With r2SCAN+rVV10, we obtain for tetragonal (P42/nmc) HfO2 with Pr on 6.25% of the cation sites and compensating vacancies on 1.56% of the O sites (stress-free, one quasi-random Hf30Pr2O63 cell) (remark: the tetragonal cell is distorted, and is tetragonal only on average; the cell is held, and may deform if free) an average Born effective charge of Pr of 4.14 e, an average Born effective charge of Hf of 5.21 e and an average Born effective charge of O of -2.61 e.